First-principles data

Crystal & Case & Theory & Result \\
\hline
the second transition state in the aqueous cleavage of the Si-N bond of Si(NHSiH3)(NH2)2-NHSiH3 (a cluster model of silicon nitride) by F⁻ & 3 further explicit waters, etchant at 1 mol/L, associative path; at this point: H transfer & ωB97M-V/SMD//B3LYP-D4 & Si-N Wiberg bond order (bond to the leaving group) 0.47; IAO net charge q(Si) of the central atom 1.74 e; intrinsic atomic orbital (IAO) charge of the departing nitrogen -1.04 e \\
second intermediate minimum along the reaction coordinate for Si–N scission by H₃PO₄ in the water-solvated silicon nitride model cluster SiF₃-NH₂ & 3 further explicit waters, etchant at 1 mol/L, associative path; at this point: adduct & ωB97M-V/SMD//B3LYP-D4 & Si-N Wiberg bond order (bond to the leaving group) 0.48; IAO net charge q(Si) of the central atom 2.03 e; intrinsic atomic orbital (IAO) charge of the departing nitrogen -0.79 e; Wiberg bond index (WBI) for the new Si-O bond 0.64 \\
fourth intermediate in the aqueous cleavage of the Si-N bond of Si(NHSiH3)2F-NHSiH3 (a cluster model of silicon nitride) by water (helped by NH4⁺) & 3 further explicit waters, etchant at 1 mol/L, associative path; at this point: adduct & ωB97M-V/SMD//B3LYP-D4 & Si-N Wiberg bond order (bond to the leaving group) 0.76; IAO net charge q(Si) of the central atom 1.79 e; intrinsic atomic orbital (IAO) charge of the departing nitrogen -1.18 e; Wiberg bond index (WBI) for the new Si-O bond 0.65 \\
third transition state in the aqueous cleavage of the Si-N bond of Si(SiH3)(NH2)2-NHSiH3 (a cluster model of silicon-rich nitride) by water & 3 further explicit waters, in pure water, associative path; at this point: H transfer & ωB97M-V/SMD//B3LYP-D4 & Si-N Wiberg bond order (bond to the leaving group) 0.39; IAO net charge q(Si) of the central atom 1.39 e; intrinsic atomic orbital (IAO) charge of the departing nitrogen -0.95 e \\